With PET-OMAD-S (machine-learned potential), we obtain for Y3Pd2Zn4 in No. 12 (remark: without LO-TO splitting) a top zone-centre optical mode of 214 cm⁻¹.
Calculations on Ti3VC3 in No. 63 with MACE-MPA-0 (machine-learned potential) (remark: without LO-TO splitting) yield a top zone-centre optical mode of 700 cm⁻¹.
Calculations on InYSe2 in C2/c with MACE-MPA-0 (machine-learned potential) (remark: without LO-TO splitting) yield a top zone-centre optical mode of 169 cm⁻¹.
Calculations on InAlS2Se in Cmc21 with rev-vdW-DF2 (remark: without LO-TO splitting) yield a top zone-centre optical mode of 463 cm⁻¹.
With r2SCAN, we obtain for MgHg2Te3 in No. 44 (remark: without LO-TO splitting) a top zone-centre optical mode of 246 cm⁻¹.
With MACE-MPA-0 (machine-learned potential), we obtain for HoGa2 in Fd-3m (remark: without LO-TO splitting) a top zone-centre optical mode of 206 cm⁻¹.
With MACE-MPA-0 (machine-learned potential), we obtain for Sc5Pt4Zn in P4/mmm (remark: without LO-TO splitting) a top zone-centre optical mode of 241 cm⁻¹.
With PET-OMat-S (machine-learned potential), we obtain for ordered Sn0.5Si2.5N4 in No. 6 (remark: without LO-TO splitting) a top zone-centre optical mode of 1065 cm⁻¹.
Calculations on NaCuSe in No. 194 with PET-OMAD-S (machine-learned potential) (remark: without LO-TO splitting) yield a top zone-centre optical mode of 215 cm⁻¹.
With MACE-MPA-0 (machine-learned potential), we obtain for ZrHfMoN3 in No. 107 (remark: without LO-TO splitting) a top zone-centre optical mode of 484 cm⁻¹.
With HSE06, we obtain for La2CoN3 in No. 71 (remark: without LO-TO splitting) a top zone-centre optical mode of 529 cm⁻¹.
Calculations on PdHgIn4 in No. 123 with PBEsol (remark: without LO-TO splitting) yield a top zone-centre optical mode of 161 cm⁻¹.